the reaction HCl* + O* → OH* + Cl* on Ru(0001) precovered with 9.8 O per nm², 1.02 nm² cell
functional: rev-vdW-DF2
Cl-H distance in the transition state (breaking bond): 1.31 Å
H-O distance in the transition state (forming bond): 2.49 Å
magnitude of the transition state's imaginary frequency (rigid slab): 217 cm-1
net Bader charge on the adsorbate in the transition state: -0.66 e
zero-point correction to the forward barrier: -0.01 eV